First-principles data

[SCAN] tetragonal TlS in #140: calculated smallest direct gap = 1.242 eV [measured: TlS (TlS II, α-NaFeO2 type, R-3m): optical gap 1.0 eV (298 K, high-pressure phase retained at ambient pressure, uncertainty 0.1 eV, optical absorption)]
[HISS] CoCl₃ in #162, 2D sheet, 4 layers: calculated smallest direct gap = 4.004 eV
[DFT-LDA] GeO in #31: calculated smallest direct gap = 1.784 eV
[GW (G₀W₀@r²SCAN)] BSe in #42, 2D sheet, 4 layers: calculated smallest direct gap = 4.256 eV
[GGA-PBEsol] CoPSe(001) in #198, 11.0 Å film (remark: doubtful: the gap is so narrow that the bands may be crossed or inverted): calculated smallest direct gap = 0.067 eV
[HSE] Hg3Zn2SeTe4 in Imm2, (010) surface, 8.9 Å film: calculated smallest direct gap = 1.444 eV
[HSE12+SOC] BaSiF6 in Fm-3m, (110) surface, 9.0 Å film: calculated smallest direct gap = 7.276 eV
[SCAN+rVV10] SrGaTaO₅(110) in #15, 10.4 Å film: calculated smallest direct gap = 4.187 eV
[r²SCAN] Cs₂PbBrI₃ in #71: calculated smallest direct gap = 2.255 eV
[r²SCAN] KNaMoO₂F₄(100) in #129, 9.0 Å film: calculated smallest direct gap = 1.812 eV
[HSE] Cd2HgZn2Se5 in R3m, (11-20) surface, 6.3 Å film: calculated smallest direct gap = 2.225 eV
[GW (G₀W₀@r²SCAN)] Li3As in P63/mmc, (0001) surface, 15.6 Å film: calculated smallest direct gap = 2.550 eV